1. tetragonal CsSeO4 (I41/amd), (001) slab, film 10.9 angstroms in thickness: DFT (r2SCAN) specific surface energy 0.13 J/m²
2. B20 NiSi, (001) slab, film 8.9 angstroms in thickness: DFT (r2SCAN) specific surface energy 0.90 J/m²
3. M'-TaYO4 (P2/c), (010) slab, film 16.6 angstroms in thickness: DFT (PBEsol) (remark: doubtful: it includes the strain energy of another functional's geometry) specific surface energy 0.75 J/m²
4. baddeleyite-type HfO2, (010) slab, film 10.3 angstroms in thickness: DFT (PBEsol) specific surface energy 2.75 J/m²
5. pseudobrookite Ti2MgO5, (001) slab, film 5.1 angstroms in thickness: SevenNet-l3i5 (machine-learned potential) specific surface energy 1.11 J/m²
6. orthorhombic WTa (Cmmm), (010) slab, film 11.5 angstroms in thickness: MACE-MPA-0 (machine-learned potential) specific surface energy 2.79 J/m²
7. niningerite (MgS), (001) slab, film 5.2 angstroms in thickness: MS2 (remark: doubtful: it includes the strain energy of another functional's geometry) specific surface energy 0.43 J/m²
8. hexagonal ordered Ta0.5Nb0.5P (P-6m2), (11-20) slab, film 10.0 angstroms in thickness: DFT (PBE) specific surface energy 2.44 J/m²
9. rhombohedral KAsF6 (R-3), (11-20) slab, film 3.7 angstroms in thickness: DFT (PBEsol) specific surface energy 0.07 J/m²
10. LiCuS (P63/mmc), (11-20) surface, 5.8 Å film: SevenNet-0 (machine-learned potential) specific surface energy 0.43 J/m²
11. tetragonal ordered Cd0.2Hg0.8S (I-4m2), (100) slab, film 8.5 angstroms in thickness: Stillinger-Weber (force field) specific surface energy 0.71 J/m²
12. rock-salt CaSe (Fm-3m), (001) slab, film 5.9 angstroms in thickness: DFT (PBE) (remark: doubtful: it includes the strain energy of another functional's geometry) specific surface energy 0.35 J/m²